Calculated properties

Crystal; Symmetry; System; Method; Remark; E_form [eV atom⁻¹]; expt.
lead hafnium titanium oxide Pb3HfTi2O9; Cmmm, no. 65; -; optB88-vdW; doubtful: it includes the strain energy of another functional's geometry; -2.69; -
W4S5Se3; Pm, no. 6; Pm atomic arrangement with 18% mixed pairs; PET-OMAD-S+D3(BJ) (machine-learned potential); -; -0.85; -
tantalum ruthenium oxide TaRu3O8; Cmmm, no. 65; -; PBE; -; -1.51; -
NbMo3S6Se2; Pm, no. 6; -; r2SCAN+rVV10; doubtful: it includes the strain energy of another functional's geometry; -1.01; -
tantalum niobium carbide TaNbC2; P-6, no. 174; -; PBEsol; -; -0.11; -
ruthenium nickel silicide RuNi3Si8; P4/mmm, no. 123; -; MACE-MPA-0 (machine-learned potential); -; -0.37; -
hafnium nickel silicide HfNiSi; F-43m, no. 216; -; SevenNet-l3i5 (machine-learned potential); -; -0.76; -
iridium platinum silicide IrPtSi2; Pmc21, no. 26; -; r2SCAN; doubtful: it includes the strain energy of another functional's geometry; -0.78; -
intermetallic TiNbRu2; P4/mmm, no. 123; -; PBE; -; -0.43; -
CsCl-type CoSi; Pm-3m; -; r2SCAN; -; -0.32; CoSi (P213): formation enthalpy -100 kJ/mol, or -0.52 eV/atom (298 K)
tungsten ruthenium oxide WRuO4; Cmmm, no. 65; -; r2SCAN; doubtful: it includes the strain energy of another functional's geometry; -1.68; -
CaBe2Ge2-type LaNi2As2; -; -; PBE; -; -0.87; -